Calculated properties

We ran r2SCAN meta-GGA on C$_\text{S}$ (4-fold site) in Ag1 Al1 S2 (space group P3m1) (on 1 of 18 sublattice sites) and found that its lattice parameter along the a axis is 3.500 Å, its cell length c is 6.858 Å, its doped-site bond distance d$_{avg}$, averaged over the 4 nearest neighbours is 2.107 Å and its per-atom volume change ΔV/V$_0$ is -0.876 %.